Computed values

ωB97M-V//ωB97X-D3(BJ) predicts that the gas-phase dissociation GaMePh⁺ → GaMe + Ph⁺ (remark: not checked against measurements) has a reaction energy for dissociation at 0 K of 4.10 eV.
ωB97M-V//ωB97X-D3(BJ) gives the SnI⁻ + Cl dissociation channel of isolated SnClI⁻ (remark: not checked against measurements) a reaction energy for dissociation at 0 K of 4.12 eV.
ωB97M-V//ωB97X-D3(BJ) gives the gas-phase dissociation ZrCl3(acac)⁻ → ZrCl3 + acac⁻ (acac: acetylacetonato) (remark: not checked against measurements) a reaction energy for dissociation at 0 K of 4.12 eV.
ωB97M-V//ωB97X-D3(BJ) predicts that the gas-phase dissociation ZnMe(OSiH3)⁺ → ZnMe + SiH3O⁺ (rearranged) (remark: not checked against measurements) has a reaction energy for dissociation at 0 K of 0.95 eV.
ωB97M-V//ωB97X-D3(BJ) gives the gas-phase dissociation Al(C5Me5)Me2⁺ → Al(C5Me5)Me⁺ + CH3 (remark: not checked against measurements) a reaction energy for dissociation at 0 K of 0.92 eV.
ωB97M-V//ωB97X-D3(BJ) gives the gas-phase dissociation Hf(NH2)2⁻ → Hf(NH2) + NH2⁻ (remark: not checked against measurements; more diffuse functions might bind the anion more) a reaction energy for dissociation at 0 K of 3.80 eV.
ωB97M-V//ωB97X-D3(BJ) gives IrF3⁺ formation from gaseous IrF4⁺ by neutral loss of F (remark: not checked against measurements; includes a large, rough spin-orbit shift; a ground state's spin is unsure) a reaction energy for dissociation at 0 K of 2.34 eV.
ωB97M-V//ωB97X-D3(BJ) predicts that H-atom loss from the weakly bound gas-phase complex CHCl2I⁻ to give CCl2I⁻ (remark: not checked against measurements) has a reaction energy for dissociation at 0 K of 3.30 eV.